Compound; Space group; Theory; Relative energy vs. the P63/mmc polymorph [meV/atom]
hexagonal barium oxide; P63/m; DFT (LDA); 179.8